DFT results

formula, symmetry, method, calculated bandgap energy [eV]
Na4Sc3InS8, R-3m, HSE06 hybrid DFT, 2.27